Crystal & Symmetry & System & Theory & Remark & Result \\
\hline
rutile TiO₂ & #136 & Os-for-Ti substitution, μ_tot(q = 0) = 2 μB, μ_tot(q = -1) = 1 μB & DD-r2SCAN & the carrier changes its orbital on the way; depends on the cell's size; such barriers missed their lab check, and real ones can be far lower & Marcus barrier for conduction-band electron capture by the 0 charge state 0.00 eV \\
CoSi₂ & #225 & vacancy-assisted Fe migration, substitutional on the Co site, paired with V_Co & PBEsol on r2SCAN geometries & not checked against measurements; an upper bound; a lower path may be missing; activation energies built on it missed their lab check & activation energy for migration in three dimensions 2.42 eV; highest saddle-point energy for solute jumps, relative to the most stable solute–vacancy pair 2.18 eV \\
α-cristobalite SiO2(101) with 4.9 single silanols per nm² & - & band of the symmetric C-H stretch of CH3 bonded to N (6 modes per cell) at the reacting site before the step O-Mo(NMe2)3* → O-MoH(NMe2)2* + MeN=CH2 (earlier: Mo(NMe2)4 binds at O-H and loses NMe2 as HNMe2), 1.6 nm² cell & PBEsol & such values missed their lab check in r2SCAN+rVV10 & harmonic vibrational frequency (intensity-weighted average) 2891 cm^-1 \\
La_Si substitution in amorphous HfO₂ and amorphous SiO₂ stacked between TiN(001) electrodes with 1.7 more O atoms per nm² & - & 3.5 Å from the electrode's outer plane at interface 2 (with the amorphous SiO2), in the amorphous SiO2, at a site bonded to 4 O, 8.6×10¹³ per cm² & LAK & one site in one model; the defect moves or rebonds away from this site; includes another atom's leaving its site; only its sign was checked against measurements & ΔΦe, positive for increasing effective work function 0.68 eV \\
Nb₂N & #162 & V_Nb–Cl complex, Cl with 5 Nb and 4 N neighbors & r2SCAN & - & ħω_min of the three Cl normal modes (frozen host) 19 meV; ħω_2 of Cl in the frozen host (ω1 ≤ ω2 ≤ ω3) 31 meV; highest vibrational mode energy ħω of Cl (host atoms fixed) 39 meV \\
thermal ALD of TiN on N/Ti-terminated TiN(100) from Ti(CH3)2Cp2, then (CH3)3CNH2 & - & doses: 10 Pa for 2 s then 100 Pa for 10 s, with 5 s purges & a mean-field microkinetic model on optB88-vdW//rev-vdW-DF2 (worse than guessing on published processes) & this model missed its lab check; the model lacks some of a nitride's states, so a lack of growth may be false; the model has no sink for the precursor's carbon, so any that stays limits growth; no growth of TiN, with solid TiC favoured; that may be false, as this functional puts deposition too far uphill; a gap in growth may be false, as a full layer can jam in the model & net GPC (N, 400 °C) 0.00 atoms/nm²; net GPC (Ti, 400 °C) 0.00 atoms/nm² \\
shorted FeCAP made of (001)-oriented Pca21 ZrO₂ and (111)-oriented, titanium-terminated TiN electrodes & - & 8 cation planes thick, rock-salt TiN strained to fit the film, abrupt single-domain model, polarization counted from cubic fluorite, with 1/2 F added for each outermost cation at its top interface, at the bottom electrode & TASK on r2SCAN+rVV10 geometries & the same calculation in r2SCAN+rVV10 missed its lab check; a band edge is near the Fermi level in r2SCAN+rVV10, so carriers may spill into the film; electrons in the film probably pin an interface's barrier; includes any change in the interface's bonding & ΔφBn on switching P from pointing toward the electrode to pointing away from it 0.89 eV \\
thermal molybdenum ALD on Mo(111) with allyl(cyclopentadienyl)molybdenum dicarbonyl followed by O₂ & - & doses: 10 Pa for 2 s then 100 Pa for 10 s, with 5 s purges & a mean-field microkinetic model on RPBE//rev-vdW-DF2 (worse than guessing on published processes) & this model missed its lab check; the growth of metal is probably false, as such processes give oxides; the precursor already loosens a ligand as it lands; the model has no sink for the precursor's carbon, so any that stays limits growth; saturation is unsure, as dense layers rebuild the surface; etching; that may be false, as this functional puts deposition too far uphill; etching may be this functional's error & net GPC (Mo, 400 °C) -0.30 atoms/nm² \\